DFT results

CH3NH2 adsorbed on Co(0001); r2SCAN+rVV10//rev-vdW-DF2 (remark: the same calculation in rev-vdW-DF2 missed its lab check on binding energies); harmonic free energy of adsorption at 10 Pa (200 °C): 0.08 eV; harmonic free energy of adsorption at 10 Pa (300 °C): 0.33 eV; harmonic free energy of adsorption at 10 Pa (400 °C): 0.57 eV